Calculated properties

Formula	Method	Remark	Allen-Feldman thermal conductivity (600 K) [W/(m K)]
a-C80H20 (2.340 g/cc)	r2SCAN+rVV10	a learned potential made the glass; this method failed its lab check; its conductivities tend to be low	2.38
amorphous Si32Te63Se5	r2SCAN+rVV10	a learned potential made the glass; this method failed its lab check; its conductivities tend to be low	0.123
a-Ge7Se93 (at.%)	r2SCAN+rVV10	a learned potential made the glass; this method failed its lab check; its conductivities tend to be low	0.134
amorphous Al39Ba25Zr20Si16 oxide	r2SCAN+rVV10	a learned potential made the glass; this method failed its lab check; its conductivities tend to be low	0.786